First-principles data

Compound; Symmetry; System; Functional; Result
ordered Sc0.5In0.5N; P3m1, trigonal; (11-20) surface, t_film = 8.9 Å; DFT (PBEsol); E_vac − E_VBM 4.61 eV
SnSiGe2; R3m; (11-20) surface, 6.3 Å film, hydrogen-capped; DFT (PBE); "centre-to-centre vertical distance between the film's highest and lowest atoms other than hydrogen 4.326 Å; shortest distance between non-H atoms 2.418 Å"
beta-FeB; Pnma; (001) surface, 4.0 Å film; r2SCAN meta-GGA; "electronic DOS in a window of about ±0.2 eV centered on the Fermi energy 0.319 states/eV per atom; spin polarization ratio near the Fermi energy -25.70 %; highest spin magnetic moment among all atomic sites 2.602 μB"
B1 rubidium hydride; -; (110) surface, t_film = 12.6 Å; revPBE+D3(BJ); E_vac − E_VBM 2.73 eV